1. KNaHOCl (Pm, No. 6): DFT-r2SCAN mean distance from K to its 4 nearest neighbours 2.741 Å, mean distance from Na to its 4 nearest neighbours 2.472 Å